Calculated properties

Formula; System; Functional; Remark; Absolute IR intensity A per cell (E-field perpendicular to the surface) [km/mol]
amorphous InGaZnO₄ with 6.9 OH/nm²; band of the twist of SiH2 bonded to two O (one mode per cell) at the reacting site after the step O-SiH3* + H2O → O-SiH2(OH)* + H2 (earlier: SiH3(NiPr2) binds at O-H and loses NiPr2 as HNiPr2), 1.2 nm² cell; r²SCAN+rVV10; "not checked against measurements; one small patch, and a learned potential made the glass; the product may have lower forms"; 0.1
hydroxylated α-cristobalite SiO₂(101) (single silanols, 4.9 OH/nm²); "band of the Si-O stretch of O bonded to Hf and Si (mixed with the Hf-O stretch of O bonded to Hf and Si; one mode per cell) at the reacting site after the step O-Hf(C5H5)(NMe2)2* → O-HfH(C5H5)(NMe2)* + MeN=CH2 (earlier: HfCp(NMe2)3 binds at O-H and loses NMe2 as HNMe2), 1.6 nm² cell"; rev-vdW-DF2; "not checked against measurements; the product may have lower forms"; 400
clean Ru(0001) surface; band of the antisymmetric C-H stretch of CH3 bonded to two Ru (one mode per cell) at the reacting site after the step AlMe3 → AlMe2* + Me*, 1.0 nm² cell; rev-vdW-DF2; "not checked against measurements; the product may have lower forms"; 0.1
H/Si(001)-(2×1) (fully covered apart from the reacting sites); band of the symmetric C-H stretch of CH3 bonded to Ge (one mode per cell) at the reacting site after the step SiH3CH3(g) → SiH3* + CH3* (at the two atoms of one dimer (bare Ge and bare Ge)), 2.4 nm² cell; GGA-PBEsol; "not checked against measurements; the product may have lower forms"; 1.9